MACE-MPA-0 (machine-learned potential) gives AlNi2Mg2 [Immm] (+2.25% [001]/[100] shear strain) an energy relative to the unstrained cell of 1.067 meV/atom and a shear stress of 0.975 GPa. DFT-r2SCAN predicts that thortveitite-type indium disilicate (uniaxially strained by +1.6% along [001], zero transverse strain) has an energy relative to the unstrained cell of 1.989 meV/atom and a uniaxial stress, positive in tension of 3.817 GPa. PET-OMAD-S (machine-learned potential) predicts that α-Cr2Ti (uniaxial [111] strain of -1.2%) has an energy relative to the unstrained cell of 0.946 meV/atom and a uniaxial stress, positive in tension of -1.882 GPa. DFT (LDA) predicts that InFe4Ti [F-43m] (+2.4% (111) biaxial strain, out-of-plane dimension fixed) (remark: doubtful) has an energy relative to the unstrained cell of 19.59 meV/atom and a mean in-plane stress, positive in tension of 10.09 GPa. MACE-MPA-0 (machine-learned potential) gives Sn2AuNi3 [P6_3/mmc] ((0001) plane strained biaxially by +1.5%) an energy relative to the unstrained cell of 5.429 meV/atom and a mean in-plane stress, positive in tension of 3.288 GPa. DFT-PBEsol gives KPH [P1] (-1.5% uniaxial strain along [100]) an energy relative to the unstrained cell of 0.457 meV/atom and a uniaxial stress, positive in tension of -0.168 GPa. MACE-MPA-0 (machine-learned potential) gives Co4Ga [I4/m] (-1.2% biaxial strain in the (001) plane) an energy relative to the unstrained cell of 2.268 meV/atom and a mean in-plane stress, positive in tension of -2.749 GPa. SevenNet-l3i5 (machine-learned potential) gives Mo7Ti [Cmmm] (-3% (100) biaxial strain, out-of-plane dimension fixed) an energy relative to the unstrained cell of 50.88 meV/atom and a mean in-plane stress, positive in tension of -18.31 GPa. EAM (force field) predicts that Al4Cu5Pt [P3m1] ((0001) plane strained biaxially by -2.4%) has an energy relative to the unstrained cell of 8.881 meV/atom and a mean in-plane stress, positive in tension of -4.329 GPa. MACE-MPA-0 (machine-learned potential) gives Cd5Hg3Se6Te2 [R3m] (+0.75% uniaxial strain along [1-100]) an energy relative to the unstrained cell of 0.212 meV/atom and a uniaxial stress, positive in tension of 0.283 GPa. SevenNet-0 (machine-learned potential) gives Mn6S4SeTe [Cm] (uniaxial [001] strain of +0.5%) (remark: not the ground state) an energy relative to the unstrained cell of 0.083 meV/atom and a uniaxial stress, positive in tension of 0.219 GPa. MS-B86bl gives ordered In0.25Al0.75Sb0.75As0.25 [P3m1] ((11-20) plane strained biaxially by -1%) an energy relative to the unstrained cell of 1.898 meV/atom and a mean in-plane stress, positive in tension of -1.060 GPa.